Within HSE06 hybrid DFT, MgCdSn$_2$F$_{12}$ (I4/mmm, #139) is found to have a calculated electronic band gap of 1.3 eV.